{"formula": "Zr5S4Se6", "sg": "C2/m", "xc": "rev-vdW-DF2", "volume [Å³ per atom]": 24.1}
{"formula": "C8H14O6S2", "sg": "P-1", "xc": "r²SCAN+D3(BJ)-ATM", "formation energy [eV per atom]": -0.52}
{"formula": "ZrTiLa4O10", "sg": "Amm2", "xc": "r2SCAN meta-GGA", "median energy of the optical transitions [eV]": 8.265}
{"formula": "Rb2AgAuH6", "sg": "I4/mmm", "xc": "HSE06 hybrid DFT", "remark": "doubtful: it includes the strain energy of another functional's geometry", "formation energy [eV per atom]": -0.11}
{"formula": "Pb2AgAu2Pd3", "sg": "Amm2", "xc": "PET-OMat-S (machine-learned potential)", "formation energy [eV per atom]": -0.10}
{"formula": "TiMoCo4Ag2", "sg": "P-4m2", "xc": "MACE-MPA-0 (machine-learned potential)", "elastic constant C44 [GPa]": 74.62, "Poisson's ratio (Hill average)": 0.345}
{"formula": "Co5MoWTa", "sg": "Amm2", "xc": "PBEsol+DMFT", "largest lasting moment of a d shell in the paramagnet [μB]": 0.334, "largest instantaneous moment of a d shell [μB]": 1.754, "mass enhancement of the quasiparticles": 1.436}
{"formula": "HfSiC2", "sg": "P3m1", "xc": "revTPSS", "hole mass (harmonic mean over directions) [m_e]": 0.633}
{"formula": "Re3Ir", "sg": "Pm-3m", "xc": "HSE12s", "remark": "doubtful", "density of states within about 0.2 eV of the Fermi level [states/eV per atom]": 0.539, "mean Fermi velocity [10⁵ m/s]": 7.593}
{"formula": "Mo3W2Al4", "sg": "P-3m1", "xc": "PET-OMAD-S (machine-learned potential)", "lowest optical phonon at the zone centre (negative if imaginary) [cm⁻¹]": -44.05}
{"formula": "CuIr4MnGe2", "sg": "P4/mmm", "xc": "DFT (PBEsol)", "remark": "not the ground state", "volume [Å³ per atom]": 13.5}
{"formula": "Al2MgO4", "sg": "R3m", "case": "ε = -3.6% along [11-20], all other strain components zero", "xc": "mBEEF", "computed band gap [eV]": 5.99}